Computed values

Compound & Symmetry & Case & Theory & Result \\
\hline
m-HfO₂ & - & (Ca_Hf + Cuᵢ) complex, charge -3, atom: O with 2 Hf at 2.05 to 2.06 Å, 1 Cu at 2.07 Å, 1 Ca at 2.28 Å and 1 O at 2.51 Å, 2.1 Å from the defect & r2SCAN & ground-state Bader charge of O -1.27 e; Δq_Bader(O) relative to the pristine bulk 0.03 e \\
Au & Fm-3m & Cl migration by the interstitial mechanism, at the highest saddle for diffusion in three dimensions, Cl next to 7 Au & r2SCAN & minimum Cl-Au distance 2.42 Å; Cl offset from the nearest ideal Au position 1.75 Å; site-to-site distance d for the Cl jump 1.79 Å \\